Calculated properties

formula  space group  system  method  remark  result
pristine Al(111)  -  surface Al atom (bonded to 9 Al, and to Cl of the adsorbate; 0.2 Å above the adsorbate-free surface's top heavy atom) beside reacted SiH2Cl2 (split into ClH2Si (on Al) and Cl (on Al)), coverage 0.91 per nm²  r2SCAN on r2SCAN+rVV10 geometries  other products may be lower  net Bader charge of the aluminum atom in the ground state 0.39 e; QTAIM charge of Al in the presence of the core hole, including the hole's charge -0.87 e
clean RuAl(110) slab  -  surface Al atom (bonded to 6 Ru and 3 Al, and to O of the adsorbate; level with the adsorbate-free surface's top heavy atom; one of 2 alike) beside reacted SiMe3(OMe) (split into C3H9OSi (on Al and Ru) and CH3 (on Al and Ru)), coverage 1.00 per nm²  r2SCAN on r2SCAN+rVV10 geometries  other products may be lower  net Bader charge of the aluminum atom in the ground state 1.89 e; QTAIM charge of Al in the presence of the core hole, including the hole's charge 0.69 e
lone aluminum (Al) atom on free-standing pristine monolayer 1H-MoS₂, lattice stretched 4% in both in-plane directions  -  where it lands  r2SCAN+rVV10  -  Al Bader charge 1.02 e; shortest aluminum–sulfur distance 2.58 angstrom; shortest aluminum–molybdenum distance 3.22 angstrom
amorphous SiO2 with 4.1 OH per nm²  -  Al atom (bonded to C and 2 Cl, and to O of the surface) of intact adsorbed AlMeCl2, coverage 0.69 per nm²  r2SCAN on r2SCAN+rVV10 geometries  one small patch, and a learned potential made the glass; the surface is metastable, as it has a lower form  net Bader charge of the aluminum atom in the ground state 2.37 e; QTAIM charge of Al in the presence of the core hole, including the hole's charge 2.55 e; increase in the adsorbate's Bader electron population with the core hole (an overestimate of the charge transfer) 0.13
Si  Fd3̄m, #227  decohesion at a (111) layer of aluminum atoms substituting for silicon, 1.95 Al per nm² or 1 per 4 primitive cells of the plane, neutral cell, cut between atomic planes 2.36 Å apart, with Al in the crystal before cleaving  r²SCAN  -  net Bader charge of aluminum 1.84 e; closest Al-Si contact 2.42 angstrom; elongation along the sheet normal 0.07 angstrom
clean NiAl(110) slab  -  surface Al atom (bonded to 6 Ni and 4 Al, and to O of the adsorbate; 0.1 Å above the adsorbate-free surface's top heavy atom; one of 4 alike) beside reacted O2 (split into 2 × O (on Al and Ni)), coverage 1.08 per nm²  r2SCAN on r2SCAN+rVV10 geometries  other products may be lower  net Bader charge of the aluminum atom in the ground state 1.84 e; QTAIM charge of Al in the presence of the core hole, including the hole's charge 0.68 e
wurtzite AlN  P63mc  interstitial H, charge -1, atom: Al with 1 H at 1.74 Å and 4 N at 1.91 to 1.98 Å, 1.7 Å from the defect  r²SCAN  -  net Bader charge on Al in the ground state 2.41 e; shift in the QTAIM atomic charge of Al from its value in the defect-free crystal 0.01 e
Cu  Fm3̄m, #225  Al substitutional, 108-site supercell  r²SCAN  -  net Bader charge of aluminum 1.76 e; closest Al-Cu contact 2.54 angstrom; displacement of Al from the ideal lattice site 0.00 angstrom; Al coordination number (CN) 12; Ω_rel 2.5 Å³; hydrostatic component of the elastic dipole, Tr(P)/3 2.5 eV
α-Al2O3  R-3c  La on Al's site next to a vacancy of O, charge 0  r²SCAN  the vacancy's electrons may be shared out unevenly  Al Bader charge (one atom, 2.3 Å from the defect center) 1.54 e; Al Bader charge (one atom, 2.4 Å from the defect center) 2.44 e; O Bader charge (one atom, 2.4 Å from the defect center) -1.62 e; Al Bader charge (one atom, 2.5 Å from the defect center) 2.37 e; O Bader charge (one atom, 2.5 Å from the defect center) -1.62 e; O Bader charge averaged over 2 atoms of the type with the lower signed value among 2 types 2.6 Å from the defect center -1.67 e
interstitially incorporated Al in amorphous CaMgSi₂O₆  -  charge +3, mean over cells  r²SCAN  a learned potential made the glass  Bader charge of aluminum (Al) at the saddle point of the diffusion hop 2.57 e; net spin moment at the transition state of migration 0 μB; shortest interatomic distance to Al at the migration transition state 1.71 angstrom; distortion energy of the amorphous matrix at the saddle point for migration 7.15 eV
β-Si₃N₄(0001) surface with 6.0 NH₂ and 6.0 NH groups per nm²  -  Al atom (in AlCl2; bonded to 2 Cl, and to 3 N of the surface) of the adsorbed product of the step N-H* + AlCl3 → N-AlCl2* + HCl, coverage 0.67 per nm²  r2SCAN on r2SCAN+rVV10 geometries  the product may have lower forms  net Bader charge of the aluminum atom in the ground state 2.42 e; QTAIM charge of Al in the presence of the core hole, including the hole's charge 2.60 e; increase in the adsorbate's Bader electron population with the core hole (an overestimate of the charge transfer) 0.50
interstitially incorporated Al in amorphous Ru₅₀Ta₅₀  -  relaxed from the largest voids, mean over sites  r²SCAN  a learned potential made the glass  electrons lost by Al at the lowest-barrier hop's transition state (Bader analysis) 1.45 e; V_B(Al) at the TS of the lowest-E_a hop 8.1 Å³; magnetic moment of Al at the saddle point of the jump with the lowest migration barrier 0.0 μB; nearest-neighbour distance of Al at the saddle point of the lowest-barrier hop 2.40 angstrom
Ta₂N  P3̄1m, #162  vacancy-assisted Al migration, on Ta's site, paired with a vacancy of Ta  r²SCAN  -  Q_Bader(Al), lowest-energy state 1.29 e; local magnetic moment on Al in the most stable configuration 0.0 μB; ΔV_rel (ground state) -6.1 Å³; closest Al-N contact in the lowest-energy structure 2.18 angstrom
amorphous Al2O3 between TaN(001) electrodes with 4.8 more O per nm²  -  added Al atom (bonded to 1 O at 1.76 Å and 3 N at 1.83 to 2.00 Å; 0.3 Å outside the electrode's outer plane) at Al on Ta's site (0.3 Å outside the electrode's outer plane) in a stack  r²SCAN  one small model of the interface; the stack has a lower, rebuilt form  ground-state net Bader charge on the aluminum atom 2.52 e
NiSi  Pnma, #62  vacancy-assisted Al migration, on Si's site, paired with a vacancy of Si, axes b < a < c  r²SCAN  -  Q_Bader(Al), lowest-energy state 1.99 e; local magnetic moment on Al in the most stable configuration 0.0 μB; ΔV_rel (ground state) -4.1 Å³; closest Al-Ni contact in the lowest-energy structure 2.36 angstrom; closest Al-Si contact in the lowest-energy structure 2.67 angstrom
m-HfO₂  -  substitutional Al on the Hf site paired with a vacant O site, charge +1, on the O site with 3 Hf at 2.04 to 2.14 Å, atom: Al with 5 O at 1.83 to 2.06 Å, part of the defect  r²SCAN  -  net Bader charge on Al in the ground state 2.50 e